According to DFT-HSE06, oxygen-vacancy–hydrogen complex near the interface of an amorphous HfO2 film on amorphous InGaZnO4 (6.3 angstroms inside the InGaZnO4 (amorphous) from interface 1) (remark: one site in one model; includes a wider rearrangement of the stack; the passivant doesn't stay bonded at the defect; its depth differs with its charge; not checked against measurements) has a hydrogen binding energy with respect to interstitial H 5.8 Å into amorphous InGaZnO4 (positive = bound), Fermi level at the conduction-band minimum of amorphous InGaZnO4 of -0.19 eV.